DFT results

1. La3As2S (space group P-3m1, No. 164): r²SCAN E_form -2.07 eV/atom
2. Ca2SCl2 (space group R-3m, No. 166): r2SCAN+D4 (remark: doubtful: it includes the strain energy of another functional's geometry) E_form -2.64 eV/atom
3. Ti4SiC2Sb (space group P-6m2, No. 187): HSE (remark: doubtful: it includes the strain energy of another functional's geometry) E_form -0.83 eV/atom
4. alpha-PbO2-type SnO2: HSE E_form -1.66 eV/atom; vs measured: SnO2 (rutile, P42/mnm): formation enthalpy = -138.8 kcal/mol
5. Zn6Ag5CuSr6 (space group P-62m, No. 189): HSE (remark: doubtful: it includes the strain energy of another functional's geometry) E_form -0.15 eV/atom
6. Ag2YLa (space group Fm-3m, No. 225): GGA-PBEsol E_form -0.27 eV/atom
7. Ni2Co2Fe (space group R3m, No. 160): MACE-MPA-0 (machine-learned potential) E_form 0.03 eV/atom
8. Al2CoFe4 (space group R-3m, No. 166): SevenNet-0 (machine-learned potential) E_form -0.31 eV/atom
9. GaCu3Mg2 (space group P6_3/mmc, No. 194): PET-OMat-S (machine-learned potential) E_form -0.23 eV/atom
10. PdRb2I6 (space group I4/m, No. 87): r²SCAN E_form -1.05 eV/atom
11. W5V4Nb (space group P4/mmm, No. 123): HSE (remark: doubtful: it includes the strain energy of another functional's geometry) E_form -0.06 eV/atom
12. Mo2TiZrC4 (space group C2/m, No. 12): HSE (remark: doubtful: it includes the strain energy of another functional's geometry) E_form -0.50 eV/atom
13. Zr4TiC5 (space group I4/mmm): PET-OMat-S (machine-learned potential) E_form -0.86 eV/atom
14. Hg3ZnS2TeSe (space group Imm2, No. 44): GGA-PBEsol E_form -0.28 eV/atom
15. Cs2PtBi2 (space group Cmcm): HSE E_form -0.48 eV/atom
16. Zn7S3Te2Se2 (space group Imm2, No. 44): MACE-MPA-0 (machine-learned potential) E_form -0.66 eV/atom